First-principles data

## tetragonal ZrO2 [#137], Be substitutional on Zr (Be_Zr)
r2SCAN results
remark: this charge state isn't settled
Bader charge of the Be atom (defect charge +4): 1.76 e
Bader charge of the Be atom (defect charge +3): 1.76 e
Bader charge of the Be atom (defect charge -2): 1.77 e

## orthorhombic PbZrO3, Be substitutional on Pb (Be_Pb), Wyckoff site 4g, coordinated by 4 O atoms, average bond length 2.50 Å
r2SCAN results
Bader charge of the Be atom (defect charge 0): 1.75 e
Bader charge of the Be atom (defect charge -2): 1.74 e

## tetragonal SnO, Be substitutional on Sn (Be_Sn)
r2SCAN+rVV10 results
Bader charge of the Be atom (defect charge 0): 1.75 e

## AlAs, Be substitutional on Al (Be_Al)
r2SCAN results
Bader charge of the Be atom (defect charge -1): 1.58 e

## clean (110) surface of InP, reaction Be (adatom) + In (top layer) → Be (top layer) + In (adatom) (incorporation of an adatom), in-plane supercell area of 1.47 nm²
r2SCAN+rVV10 results
remark: charges from the smooth valence density
Bader charge of the Be atom (as an adatom): 1.04 e
Bader charge of the Be atom (in the top layer): 1.57 e

## tetragonal GeSi3 [#115], Be substitutional on Ge (Be_Ge), atomically ordered alloy
r2SCAN results
remark: may be far off, from a poor partition
Bader charge of the Be atom (defect charge -2): 1.48 e

## bare AlN(11-20) surface, reaction Be (adatom) + Al (top layer) → Be (top layer) + Al (adatom) (incorporation of an adatom), A = 1.07 nm² per surface cell
r2SCAN+rVV10 results
Bader charge of the Be atom (as an adatom): 0.31 e
Bader charge of the Be atom (in the top layer): 1.71 e

## wurtzite ZnO [P63mc], Be on Zn's site
r2SCAN results
Bader charge of the Be atom (defect charge 0): 1.77 e